First-principles data

compound & space group & system & theory & strain along the (001) plane normal [%] \\
\hline
SrCaPbTiO6 & I-4 & -2.25% biaxial strain in the (001) plane & DFT (PBEsol) & 1.625 \\